Simulation summary

Calculations on SiH2I2 adsorbed on Ni/Si-terminated NiSi(111) precovered with 1.9 dmap per nm² (1.54 nm² cell, dmap: 1-dimethylamino-2-propoxide) with rev-vdW-DF2 (remark: the layer has a lower arrangement that the search missed) yield a shortest bond from adsorbate Si to surface Si of 2.38 Å, a shortest bond from adsorbate Si to surface Ni of 2.53 Å, a shortest bond from adsorbate H to surface Ni of 1.64 Å, a longest I-Si bond length within the adsorbate of 2.87 Å and a longest Si-H bond length within the adsorbate of 1.62 Å.